First-principles data

CoSi$_{2}$P$_{3}$ (No. 44); DFT (PBEsol); volume 16.8 Å³ per atom
CaFe$_{3}$Sn$_{4}$ (No. 69); r2SCAN meta-GGA (remark: the magnetic order is undecided); net moment 0.95 μB per atom